DFT results

At the r2SCAN+rVV10 level, Ca2ThO4 [Pbam] shows a heat of formation of -3.56 eV per atom.

According to DFT-r2SCAN, orthorhombic Sr-Ni-In compound SrNiIn$_2$ [Cmcm] has a heat of formation of -0.41 eV per atom.

According to HSEsol, NaBeP [P4/nmm] has a heat of formation of -0.53 eV per atom.

According to r2SCAN+U, monoclinic calcium cobalt oxide CaCo$_2$O$_4$ [P2/m] (nonmagnetic calculation) has a heat of formation of -1.80 eV per atom.